Computed values

formula & symmetry & theory & high-frequency dielectric constant ε∞ used in the AMSET calculation \\
\hline
TlCuHfS3 & Pnma & perturbation theory (r2SCAN) & 7.8 \\
zinc-blende gallium arsenide & F-43m & perturbation theory (r2SCAN) & 11.6 \\